Computed values

At the PBEsol level, an Ag_{Pt} center in CuPdPtSn in I-4m2, no. 119 (1 of 8 replaced) shows a density of states within about 0.4 eV of the Fermi energy of 0.381 states/eV per atom.